Computed values

Crystal & Space group & System & Theory & Remark & Result \\
\hline
tetragonal (P42/nmc) phase of ZrO$_{2}$ doped with Be on 3.12% of cation sites, with 1.56% of the O sites vacant for charge compensation & - & no applied stress, one SQS realization with cell contents Zr$_{31}$BeO$_{63}$ & r2SCAN+rVV10 & - & volume/cation 33.47 Å³ \\
gaseous trimethylphosphine (PMe3) & - & P atom (bonded to 3 C), molecule in vacuo & PBEsol ΔSCF on r2SCAN+rVV10 geometries & - & P 2p3/2 core ionization energy (vacuum-level reference, calibrated using one measured peak) 135.91 eV; shift in P 2p3/2 core ionisation energy relative to phosphorus attached to 3 H in PH$_{3}$ gas -1.13 eV \\
reaction MoF$_{2}$Cl$_{3}$(g) + e⁻ → MoF$_{2}$Cl$_{2}$⁺(g) + Cl(g) + 2e⁻ & - & - & ωB97M-V//ωB97X-D3(BJ) & not checked against measurements & minimum energy thermochemically required for the reaction at 0 K 11.34 eV \\
gas-phase reaction MoCl5 + Si(NH2)(OSiH3)3 → Mo(NHSi(OSiH3)3)Cl4 + HCl & - & second reactant: a molecular model of an amino group on oxide; surface modeled: silicon oxynitride & ωB97X-D3(BJ) & - & molar activation entropy from infinitely separated reactants along the doublet reaction path at 1 bar and 298 K -216.9 J/(mol K); zero-point vibrational energy contribution to the enthalpy of activation from separated reactants along the doublet path -7.0 kJ/mol \\
amorphous multicomponent oxide with In, Ga and Zn cations in a mole ratio of 1:3:6 & - & O atom (bonded to 1 In, 1 Ga and 1 Zn; 3.62 Å from the defect) at an O vacancy holding one H (charge +1; as H on metal; the missing O was bonded to 1 Ga and 2 Zn; nearest metals Ga at 1.8 Å, Zn at 1.9 Å, Zn at 2.3 Å, Zn at 2.6 Å and Ga at 3.3 Å) & HSE06 on r2SCAN geometries & such values missed their lab check; a learned potential made the glass & ¹⁷O quadrupole coupling C_Q (eQV_zz/h) 5.31 MHz \\
the gas-phase dissociation IrCl2 → IrCl + Cl & - & - & r2SCAN-D4//ωB97X-D3(BJ) & not checked against measurements & BDE at 0 K 4.18 eV \\
amorphous form of Ta$_{50}$C$_{25}$N$_{25}$ & - & nonmagnetic calculation, bond cutoff 0.45 Å above the sum of the covalent radii & DFT (r2SCAN) & a learned potential made the glass & mean C–C bond distance 1.47 angstrom; mean C-Ta distance 2.25 angstrom; mean N-Ta distance 2.18 angstrom; mean Ta–Ta bond distance 3.19 angstrom \\
elementary step RuH(PF$_{3}$)* + * → RuH* + PF$_{3}$* on Ru(0001) & - & - & harmonic transition-state theory on r2SCAN+rVV10//rev-vdW-DF2 & the same calculation in rev-vdW-DF2 missed its lab check on barriers; the barrier may be far too high, as the path may not begin at the reactant's lowest pose; the path may not begin at the reactant's pose; the saddle is mainly another motion than the bond's breaking & 300 °C reverse rate constant per site at unit coverages, log10(k/s⁻¹) 7.8 \\
Si$_{0.5}$Ge$_{0.5}$(100)-(2×1) with the dangling bond of every dimer atom saturated by one H & - & C atom (in C3H7O2; bonded to H, 2 O and C) of reacted EtCOOH (turned into C3H7O2 (with H from the slab, on Si)), coverage 0.82 × 10¹⁴ cm⁻² & r2SCAN ΔSCF on r2SCAN+rVV10 geometries & one random arrangement of the alloy; other products may be lower & C 1s XPS binding energy referred to the vacuum level of the surface before adsorption and calibrated to a single measured peak 292.43 eV \\
*SiCl$_{2}$N(CH$_{3}$)$_{2}$ → *SiClN(CH$_{3}$)$_{2}$ + *Cl on the Co/Si-terminated CoSi(100) facet & - & - & rev-vdW-DF2 & - & silicon-chlorine distance in the activated complex (bond being broken) 2.72 angstrom; transition-state imaginary-mode wavenumber with immobile slab atoms, sign dropped 75 1/cm; q$_{Bader}$(ads) at the TS -0.30 e; zero-point vibrational energy correction to the forward reaction barrier -0.02 eV \\
*HCHO → *HCO + *H on the Al/Co-terminated CoAl(110) facet & - & - & optB88-vdW//rev-vdW-DF2 & not checked against measurements & reaction energy with each species adsorbed separately -0.48 eV \\
amorphous HfO2 with 6.7 OH per nm² & - & F atom (bonded to H; accepting an H bond from O) of intact adsorbed HF, coverage 0.84 per nm² & r2SCAN on r2SCAN+rVV10 geometries & one small patch, and a learned potential made the glass; partly dissociated, with a bond stretched by over 18%; at best metastable, as a reacted form is lower & ground-state Bader charge of F -0.80 e; final-state Bader charge of F, including the core-hole charge 0.01 e; number of electrons gained by the adsorbate on core-hole formation from Bader analysis, which overestimates the charge transfer 0.19 \\
anatase TiO$_{2}$ (001) (bulk I41/amd, free-standing slab, 6 cation layers) & - & 2×2 slab, coverage of 1 NH$_{3}$ per 57 Å² on each face & one-shot HSE06 on r2SCAN+rVV10 orbitals and geometries & not checked against measurements & surface energy per unit area (mean of both faces, relative to the crystal and free NH3 at 0 K) 0.77 J/m^2; average adsorption energy E$_{ads}$ per NH$_{3}$ molecule, referenced to the clean slab (negative if favourable) -1.124 eV \\
second transition state in the aqueous cleavage of the Si-N bond of Si(NH2)3-NHSi(NH2)3 (a cluster model of silicon nitride) by acid hydrolysis with H3O⁺ & - & 3 further explicit waters, etchant at 1 mol/L, associative path; at this point: H transfer & ωB97M-V/SMD//B3LYP-D4 & - & Wiberg bond order between the central Si and the leaving N 0.72; intrinsic atomic orbital partial charge on the central silicon atom 1.72 e; IAO atomic charge on the departing N atom -1.19 e \\
gas-phase reaction AlH2(NHtBu) → AlH + tBuNH2 & - & - & PBE0-D3(BJ) & not checked against measurements & Δ‡H at 298 K (one step) 267.3 kJ/mol; entropy of activation at 298 K and 1 bar (one step) 5 J/(mol K) \\
clean Si(001)-(2×1) surface & - & reaction H2S(g) → SH* + H* (dissociative adsorption) at neighbouring atoms of two dimers in one row (bare Si and bare Si), 2.36 nm² simulation cell & HSE06-D3(BJ)//r2SCAN+rVV10 & not checked against measurements & ΔE$_{ads}$ before reaction (negative if bound) -0.67 eV; reaction energy relative to the separated reactants -2.43 eV \\
AuAl & P2$_{1}$/m, No. 11 & monocrystalline, zero surface specularity, mean over crystallographic orientations & r2SCAN with spin–orbit coupling + a Boltzmann size-effect model & not checked against measurements; its bulk resistivity comes from a calculation that missed its lab check & film resistivity ρ at t = 5 nm, T = 295 K 31.7 uOhm cm; film resistivity ρ at t = 10 nm, T = 295 K 23.8 uOhm cm; film resistivity ρ at t = 20 nm, T = 295 K 19.6 uOhm cm; film resistivity ρ at t = 50 nm, T = 295 K 17.1 uOhm cm \\
an isolated pair of neutral Ge and As atoms & - & lowest electronic state found, classical scattering by the repulsive part of the potential, Ge striking As at rest, by laboratory energy & scalar-relativistic r2SCAN & not checked against measurements & S$_{n}$ at 197 eV 373 eV Å²; S$_{n}$ at 591 eV 704 eV Å²; S$_{n}$ at 1969 eV 1330 eV Å²; S$_{n}$ at 5908 eV 2050 eV Å² \\
the aqueous oxidation of the Si-Si bond of SiH(SiH3)2-SiH3 (a cluster model of silicon) by H2O2 & - & 3 further explicit waters, etchant at 1 mol/L, multistep oxidation & LC-ωPBE-D3(BJ)/SMD//B3LYP-D4 & this method missed its lab check; the change with temperature is unreliable & log10 of the Eyring rate constant per bond (s⁻¹) at 80 °C and 1 M etchant -11.3 \\
amorphous ternary oxide containing indium and zinc in a mole ratio of 1 to 5 & - & O atom (bonded to 1 In and 3 Zn; 3.57 Å from the defect) at an O vacancy holding two H (charge 0; as two H on metals; the missing O was bonded to 1 In and 3 Zn; nearest metals Zn at 2.0 Å, Zn at 2.1 Å, In at 2.4 Å, Zn at 2.6 Å and Zn at 2.6 Å) & HSE06 on r2SCAN geometries & such values missed their lab check; a learned potential made the glass & ¹⁷O quadrupole coupling C_Q (eQV_zz/h) -2.97 MHz \\
gas-phase reaction Sb(NEtMe)3 → Sb(NEtMe)2 + NEtMe & - & - & a collision-limit estimate on ωB97M-V//PBE0-D3(BJ) & not checked against measurements & upper-bound log10 k(p→∞) at 200 °C, with k in s⁻¹ -4.2; upper-bound log10 k(p→∞) at 300 °C, with k in s⁻¹ 0.2; upper-bound log10 k(p→∞) at 400 °C, with k in s⁻¹ 3.3 \\
an O vacancy with added H near the interface of amorphous Al2O3 on amorphous InGaZn4O7 & - & 6.4 Å into the amorphous InGaZn4O7 from interface 1 & hybrid DFT (HSE06) & one site in one model; the passivant doesn't stay bonded at the defect; this method missed its lab check & isotropic HFCC (115In) of the atom with the largest spin population, charge state +2 3435.3 MHz \\
the aqueous cleavage of the Si-N bond of Si(NH2)3-NHSiH3 (a cluster model of silicon nitride) by HF with H3O⁺ & - & 3 further explicit waters, etchant at 1 mol/L, its parts already together, associative path & ωB97M-V/C-PCM//B3LYP-D4 & this method missed its lab check & Gibbs free energy of the third intermediate (adduct) relative to the separated reactants at 25 °C -167.6 kJ/mol; free energy of the adduct INT4 relative to the isolated reactants at 25 °C -113.8 kJ/mol; G(TS5) − G(separated reactants) for H transfer at 25 °C -112.6 kJ/mol; free energy of intermediate 5 (adduct) at 25 °C with respect to the separated reactants -119.7 kJ/mol; Gibbs free energy of TS6 (Si-N bond cleavage) relative to the separated reactants at 25 °C -113.4 kJ/mol; relative Gibbs energy of the post-reaction complex (25 °C, separated reactants as zero) -203.9 kJ/mol \\
amorphous SiO$_{2}$ with 4.1×10¹⁴ OH/cm² & - & reaction W(CO)6 → W(CO)5* + CO at a full inhibitor layer of (dimethylamino)trimethylsilane (bound by SiMe3(NMe2) + H* → SiC3H9* + C2H7N; 2.8 per nm²), 1.45 nm² supercell, gas pressure 10 Pa & transition-state theory on ωB97M-V//r2SCAN+rVV10 & not checked against measurements; an unconfirmed saddle; one patch of a glass that a learned potential made; the slab has a lower form; with estimated vibrations & log10 of the site-normalized net reaction rate in s⁻¹ at 150 °C, with competing channels neglected -17.0; log10 of the site-normalized net reaction rate in s⁻¹ at 250 °C, with competing channels neglected -13.9; log10 of the site-normalized net reaction rate in s⁻¹ at 350 °C, with competing channels neglected -11.8 \\
gaseous GeMe3(NMe2) & - & name: (dimethylamino)trimethylgermane & ωB97X-D3(BJ) & - & zero point energy (ZPE) 5.247 eV \\
wurtzite gallium(III) nitride & - & Ga$_{N}$, charge +2, spin 1, about C3v symmetry, nucleus: N with 4 Ga at 1.91 to 1.96 Å, 3.28 Å from the atom with the most spin, mean of 6 alike & hybrid DFT (HSE06) & - & principal component of A(¹⁴N) with the smallest absolute value 5.38 MHz; principal component of A(¹⁴N) with the second-largest magnitude 5.41 MHz; largest-magnitude principal component of the nitrogen-14 hyperfine interaction 11.3 MHz; core polarisation term of the ¹⁴N isotropic HFCC -1.83 MHz \\
Al atom inserted into amorphous Y$_{2}$O$_{3}$ & - & charge state q = +3, electron chemical potential at midgap, average over the cells' most stable sites & DD-PBE0 on r2SCAN geometries & not checked against measurements; a learned potential made the glass; the glass settled further in some cells & insertion energy relative to an isolated Al atom -7.70 eV \\
gas-phase reaction MoOCl4 + B(OH)(OSiH3)2 → MoO(OB(OSiH3)2)Cl3 + HCl & - & second reactant: a molecular model of boron's hydroxyl; surface modeled: silica & ωB97X-D3(BJ) & - & ΔS of reaction at 1 bar and 298 K -28.8 J/(mol K); ZPE contribution to the enthalpy of reaction -12.5 kJ/mol \\
tantalum heminitride & P-3m1, No. 164 & (0001)-oriented single crystal, current in the (0001) plane at 90° to [11-20], completely diffuse boundary scattering at the surfaces & r2SCAN + a Boltzmann size-effect model & not checked against measurements; its bulk resistivity comes from a calculation that missed its lab check & electrical resistivity at T = 295 K for a square cross-section interconnect line with 5 nm width 46.5 uOhm cm; electrical resistivity at T = 295 K for a square cross-section interconnect line with 10 nm width 34.0 uOhm cm; electrical resistivity at T = 295 K for a square cross-section interconnect line with 20 nm width 27.8 uOhm cm \\
HBr adsorbate on the clean (110) surface of molybdenum & - & coverage 0.89 × 10¹⁴ cm⁻², molecular state & vdW-DF2 & at best metastable, as a reacted form is lower in r2SCAN+rVV10 & shortest interfacial Br-Mo bond, adsorbate Br to substrate Mo 3.01 angstrom \\
fluorinated α-Al$_{2}$O$_{3}$(0001) with 15.3 F/nm² & - & reaction Al* + 3 F* + 3 HI(g) → Al vacancy + AlI3(g) + 3 HF(g) at a top Al atom (originally bonded to 3 O and 3 F), in-plane supercell area: 1.37 nm2 & ωB97M-V//r2SCAN+rVV10 & r2SCAN+rVV10 missed its lab check on which materials etch & net reaction energy per atom removed 5.64 eV \\
gaseous B2Br4 & - & name: diboron tetrabromide & ωB97X-D3(BJ) & - & d(B-Br) 1.895 angstrom; B-B internuclear distance 1.673 angstrom \\